Calculated properties

Compound & Space group & System & Functional & Shear modulus [GPa] & Young's modulus [GPa] \\
\hline
NaMgHf3N5 & Cm, monoclinic & - & DFT-r2SCAN & 136 & 328 \\
ZnVN2 & Pna21, orthorhombic & - & DFT-r2SCAN & 54 & 147 \\
B20 FeGe & P213, cubic & - & DFT-PBEsol & 96 & 246 \\
Fe3GaO6 & Pna21 & - & r²SCAN+U & 75 & 199 \\
Zr3TaN4 & R-3m, rhombohedral & - & DFT-r2SCAN & 159 & 402 \\
HfMoMn4 & F-43m, cubic & - & DFT-r2SCAN & 83 & 200 \\
SrIrIn & P4/nmm, tetragonal & - & DFT-r2SCAN & 28 & 70 \\
Cr3MnB8 & R-3m, rhombohedral & non-spin-polarized & DFT-r2SCAN & 246 & 579 \\
MnFe3F10 & P1, triclinic & - & r²SCAN+U & 32 & 83 \\
GeSeS & I212121 & - & r²SCAN+rVV10 & 16 & 39 \\
La4Ti2TcO12 & R-3, rhombohedral & - & r²SCAN+U & 72 & 188 \\
Au3BO4 & C2, monoclinic & - & DFT-r2SCAN & 28 & 77 \\